Calculated properties

We ran DFT-LDA on a neutral missing copper atom (next to 12 Cu) in tetragonal AgCu3 (P4/mmm) (Cu-rich limit, 32-atom supercell) (remark: doubtful: it includes the strain energy of another functional's geometry) and found that its E_form is 1.67 eV. When a neutral missing iron atom in tetragonal AlFe4Si3 (P4/mmm) (32-atom supercell, elemental reference states) is calculated with DFT-LDA (remark: doubtful: it includes the strain energy of another functional's geometry), the E_form is 1.90 eV.